First-principles data

HSE06-D3(BJ)//r2SCAN+rVV10 gives the ligand transfer F* + HBr → Br* + HF, which hands Br to a top Si atom (originally bonded to 3 O and 1 F) on non-crystalline SiO2 with 4.1 F atoms per square nanometre (surface unit cell of 1.45 nm²) (remark: not checked against measurements; one patch of a glass that a learned potential made; the surface is metastable, as it has a lower form) a ΔE_ads before reaction (negative if bound) of -0.38 eV, a ΔE (separated reactants → separated products) of 0.52 eV, an energy of reaction from the isolated reactants to the adsorbed products, without desorption of 0.37 eV and an E_des of the gaseous product of 0.15 eV.